{"formula": "(001)-oriented polar orthorhombic Hf0.5Zr0.5O2 (space group Pca2_1) between short-circuited tantalum-terminated TaN(111) electrodes", "case": "8 cation planes thick, ordered alloy, rock-salt TaN strained to fit the film, abrupt single-domain model, polarization counted from cubic fluorite, with 1/2 O added for each outermost cation at its top interface, polarized away from the top interface, at the interface that the polarization points toward", "xc": "r2SCAN+rVV10", "remark": "not checked against measurements; an electrode reconstructed", "number of contacts per unit area between film O and electrode Ta atoms [per nm²]": 10.1, "minimum d(O–Ta) across the interface (film O, electrode Ta) [Å]": 2.00, "⟨d⟩ of O(film)–Ta(electrode) contacts [Å]": 2.14, "number of contacts per unit area between film Zr and electrode Ta atoms [per nm²]": 15.1, "minimum d(Zr–Ta) across the interface (film Zr, electrode Ta) [Å]": 2.89, "⟨d⟩ of Zr(film)–Ta(electrode) contacts [Å]": 3.31}